First-principles data

Compound, Symmetry, Case, Theory, Remark, Result
zinc-blende GaAs, F-43m, "Li interstitial (Li(i)), in the lowest form on its migration path", PBEsol, a rival form or path lies close; the same calculation in r2SCAN missed its lab check, "elastic dipole P at charge +1, Fermi level at the valence band maximum, with Pij = P δij (positive for expansion of the host) 4.1 eV"
adsorbate-free monoclinic HfO2(-111), -, "one impact of a neutral 15 eV Ar atom, incident along the normal, on a line that passes 0.80 Å from O 1.2 Å below the top and 1.59 Å from Hf 1.2 Å below the top, slab at 0 K, depths below the host's highest atom, negative above it", r²SCAN molecular dynamics, "one trajectory, not a mean", projectile depth at 53.2 fs 0.13 Å; projectile depth at 75.5 fs -0.18 Å; projectile depth at 114.5 fs -1.15 Å; projectile depth at 132.5 fs -1.68 Å; projectile depth at 150.5 fs -2.21 Å; projectile depth at 186 fs -3.25 Å
gas-phase dissociative ionization e⁻ + TeEtCl → TeCl⁺ + C2H5 + 2 e⁻, -, -, ωB97M-V//ωB97X-D3(BJ), not checked against measurements, thermodynamic energy threshold E_thr at 0 K 11.04 eV
hexagonal ZnO (P63mc) with La substituting for 6.25% of the Zn atoms (2.6×10²¹ cm⁻³), -, "periodic array of neutral dopants, at the undoped r2SCAN lattice, no spin-orbit coupling", HSE06 on r²SCAN geometries, not checked against measurements, electron Fermi energy (EF − Ec) from the unperturbed host band structure at the same carrier concentration 1.760 eV; density of states at the Fermi energy for a rigid-band model of the pristine host with equal electron density 3.1e+21 per eV per cm³
methylated amorphous SiO2 with 2.8 × 10¹⁴ Si-CH3/cm² and 1.4 × 10¹⁴ OH/cm² (SiOCH model), -, "hexamethyldisilazane adsorbed, 1.45 nm² cell, gas at 10 Pa", transition-state theory on optB88-vdW//r²SCAN+rVV10, not checked against measurements; one patch of a glass that a learned potential made; the slab may have a lower form, "lg θeq for molecular adsorption at 250 °C, with no reactions considered -3.5"
OH-terminated amorphous Al2O3 (7.2 OH nm⁻²), -, "reaction O-H* + WOCl4 → O-WOCl3* + HCl, 1.11 nm² cell", ωB97M-V//r²SCAN+rVV10, not checked against measurements; one patch of a glass that a learned potential made; other bonds change too; the slab has a lower form, ΔEr for forming the adsorbed products from the non-interacting reactants -1.96 eV; reaction energy from the separated reactants to the separated products -1.41 eV; desorption energy E_des of the gas-phase product 0.55 eV
"N-covered NiAl(110) at a coverage of 1.1 N atoms/nm², starting from the clean surface", -, 0.92 nm² cell, r²SCAN+rVV10, from a provisional projection, "avg. ICOHP (Ni–Al back bonds, intact), before modification, surface Ni binding 1 added N -1.56 eV; back-bond strength as mean ICOHP after modification, intact Ni–Al bonds of surface Ni bonded to 1 added N -1.28 eV"
barium aluminum germanide (Ba7Al4Ge9), Fmm2, "r2SCAN structure, axes c < a < b", r²SCAN + spin-orbit coupling, -, "ballistic-limit conductance per cross-sectional area, current crossing the (001) plane 0.179 ×10¹⁵ S/m²; ballistic-limit conductance per cross-sectional area, current crossing the (100) plane 0.0723 ×10¹⁵ S/m²; ballistic-limit conductance per cross-sectional area, current crossing the (010) plane 0.0803 ×10¹⁵ S/m²; ballistic-limit conductance per cross-sectional area, current crossing the (110) plane 0.0771 ×10¹⁵ S/m²; ballistic-limit conductance per cross-sectional area, current crossing the (101) plane 0.148 ×10¹⁵ S/m²; ballistic-limit conductance per cross-sectional area, current crossing the (011) plane 0.172 ×10¹⁵ S/m²"
"InGaZnO4 (amorphous, quench rate = 270 K/ps)", -, "H atom (neighbours Ga at 1.71 Å (which has 3 O), Zn at 1.76 Å (3 O); nearest O at 2.60 and 2.73 Å) at an O vacancy holding one H (charge 0; as H on metal; the missing O was bonded to 1 In, 1 Ga and 2 Zn; nearest metals Ga at 1.8 Å, Zn at 2.1 Å, In at 2.4 Å, Zn at 2.6 Å and Ga at 2.6 Å)", HSE06 on r²SCAN geometries, not checked against measurements; a learned potential made the glass; this form is never the stable one in HSE06, isotropic hyperfine coupling a_iso(¹H) 21.9 MHz; smallest-magnitude principal value of the ¹H hyperfine tensor 19.3 MHz; intermediate-magnitude principal value of the ¹H hyperfine tensor 20.0 MHz; ¹H HFCC (largest-magnitude principal component) 26.3 MHz
a-GaZnO (Ga:Zn = 1:5), -, "Zn atom (bonded to 4 O; 2.81 Å from the defect) at interstitial H (charge +1; as a hydroxyl; nearest metals Zn at 2.4 Å, Zn at 2.4 Å, Zn at 2.6 Å, Zn at 2.8 Å and Zn at 2.8 Å)", LAK on r²SCAN geometries, such values missed their lab check; a learned potential made the glass; includes a lasting rearrangement of the glass, ⁶⁷Zn quadrupole coupling C_Q (eQV_zz/h) -22.6 MHz
Ga_Ru defect 4.2 Å below the Ru(0001) surface, -, -, rev-vdW-DF2, this method missed its lab check on pure metals, "energy change on replacing one ruthenium atom with gallium drawn from gaseous GaH3 less 3/2 H2, the removed atom going to solid ruthenium -1.48 eV"
freestanding (010)-oriented monoclinic Hf0.5Zr0.5O2 (P21/c) thin film with a thickness of 6 cation layers, -, "Hf and Zr in alternate planes, with 1 × (O replaced by NH) on each face per 27 Å² cell", r²SCAN+rVV10, not checked against measurements, magnitude of the in-plane cation–anion polar displacement at the film center 0.046 Å; magnitude of the out-of-plane cation–anion polar displacement at the film center 0.006 Å
pristine (001) facet of C54-type TiSi2, -, "Cl atom (bonded to Ti and Si of the surface) of reacted Si2Cl6 (split into Cl2Si2 (on Si and Ti), 3 × Cl (on Ti) and Cl (on Si and Ti)), coverage 0.64 per nm²", r²SCAN ΔSCF on r²SCAN+rVV10 geometries, "not checked against measurements; the thin slab distorts; the surface is metastable, as it has a lower form; other products may be lower", "Cl 2p3/2 binding energy plus the adsorbate-free surface's work function minus the 2p3/2 binding energy of Cl bonded to Si in gaseous Si2Cl6 -4.38 eV; initial-state component of the Cl 2p3/2 binding energy shift with respect to Cl bound to Si in gaseous Si2Cl6, vacuum-referenced by adding the adsorbate-free surface's work function -1.40 eV; electronic relaxation part of the work-function-corrected chlorine 2p3/2 XPS shift vs. Cl attached to Si in Si2Cl6 vapour (Φ of the adsorbate-free surface added) -2.98 eV"
bare Mo(110), -, "Mo(CO)6 adsorbed on a full inhibitor layer of butanethiol (bound by BuSH → C4H9S* + ½ H2; 5.9 per nm²), less one molecule per cell,, 1.54 nm² cell, gas at 10 Pa", transition-state theory on rev-vdW-DF2//r²SCAN+rVV10, not checked against measurements; with estimated vibrations, "lg θeq for molecular adsorption at 250 °C, with no reactions considered -10.8"
barium bismuth antimonide (Ba2BiSb2), Immm, "r2SCAN structure, axes a < b < c", LAK + Boltzmann transport with a constant mean free path, "the same calculation in r2SCAN missed its lab check; without dispersion, so weakly bound layers or chains may lie too far apart; so anisotropic that a polycrystal's value can lie far from the mean", "nH(295 K) from the magnitude of the mean Hall coefficient 0.499 ×10²² cm⁻³; μ_Hall/ℓ (T = 295 K, MFP ℓ in nm) 4.57 cm2/V·s"
4H-SiC, P63mc, "interstitial Ni, net spin 1 μB at charge +1 and 0 μB at charge 0", DD-r²SCAN, such values missed their lab check, "reorganization energy in charge state +1, from the optimized geometry of charge state 0 0.38 eV; Huang-Rhys parameter for charge state +1, from the relaxed geometry of charge state 0 8.4; ħω_eff, charge state q = +1, along the +1/0 configuration coordinate 39 meV; reorganization energy in charge state 0, from the optimized geometry of charge state +1 0.45 eV; Huang-Rhys parameter for charge state 0, from the relaxed geometry of charge state +1 8.9; ħω_eff, charge state q = 0, along the +1/0 configuration coordinate 44 meV"
wurtzite AlN doped with 27.1% Sc on the cation sites, -, "(0001) film at 0% biaxial strain, one quasi-random Al35Sc13N48 cell, uniform polarization reversal through the layered hexagonal structure", HSE06 on r²SCAN+rVV10 geometries, -, calculated Eg (at the transition state) 2.8 eV
atomic hydrogen adsorbed on iridium (111) with fluorine preadsorbed at 11.6 atoms/nm², -, 1.03 nm² cell, r²SCAN+rVV10//rev-vdW-DF2, the same calculation in rev-vdW-DF2 missed its lab check on clean surfaces, energy of formation from H2(g) -0.55 eV; shift in adsorption energy vs. the clean surface (positive if weaker) 0.07 eV
amorphous HfO2 between TiN(001) electrodes with 5.2 more O per nm², -, Ti atom (bonded to 1 C at 1.99 Å and 5 N at 2.09 to 2.32 Å; bonded to the added C; 2.0 Å into the electrode from the electrode's outer plane) at interstitial C (in the electrode's outer plane) in a stack, LAK ΔSCF on r²SCAN geometries, "atoms' shifts narrowly missed their lab check; one small model of the interface; the stack has a lower, rebuilt form; includes a wider rearrangement of the stack; atoms move off their sites", "ΔBE (Ti 2p, same atom, with defect minus without) -0.15 eV"
the reaction MoH2Cp2* + H* → MoH2(Cp)* + CpH* on Si-terminated tetragonal MoSi2(112), -, -, rev-vdW-DF2, "this method missed its lab check; the path may rise further; only an estimate, as no saddle converged; further bonds break past the saddle", activation barrier from reactants adsorbed at infinite separation 1.77 eV
clean W(110), -, "reaction HfCl4 → HfCl3* + Cl* at a full inhibitor layer of N,N-dimethylaniline (bound by PhNMe2 → C8H10N* + ½ H2; 2.0 per nm²), less one molecule per cell,, 1.48 nm² cell, gas at 10 Pa", transition-state theory on r²SCAN+rVV10, "not checked against measurements; from a constrained structure, not a true saddle; the product can fall back, so it assumes a further step that takes 1 s; with estimated vibrations", "lg(r_net / s⁻¹) per site, competing pathways excluded, T = 150 °C -3.1; lg(r_net / s⁻¹) per site, competing pathways excluded, T = 250 °C -2.4; lg(r_net / s⁻¹) per site, competing pathways excluded, T = 350 °C -1.9"
intermetallic ZrAu3, Pmmn, "averaged over orientations, single crystal with fully diffuse surfaces, with the a axis shorter than b", RPBE + a Boltzmann size-effect model, not checked against measurements; its bulk resistivity comes from a calculation that missed its lab check, thin-film resistivity at 295 K and 5 nm thickness 50.5 μΩ cm; thin-film resistivity at 295 K and 10 nm thickness 42.2 μΩ cm; thin-film resistivity at 295 K and 20 nm thickness 38.0 μΩ cm; thin-film resistivity at 295 K and 50 nm thickness 35.8 μΩ cm
"otherwise clean Si(001)-2×1, with one As atom in the nearest like top site that isn't bonded to the site", -, "reaction Cl* + H* → HCl(g) (recombinative desorption) at the two atoms of one dimer (Si-Cl and Si-H), 2.36 nm² cell", r²SCAN+rVV10, the saddle may be that of another motion, ZPE correction to the barrier -0.05 eV
the reaction IrCl(CO)2* → IrCl(CO)* + CO* on Al/Ir-terminated IrAl(110), -, -, optB88-vdW//rev-vdW-DF2, "the same calculation in rev-vdW-DF2 missed its lab check; the barrier may be too low, as DFT didn't follow the whole path", "forward barrier Ea,fwd, referenced to the adsorbed reactant 0.12 eV"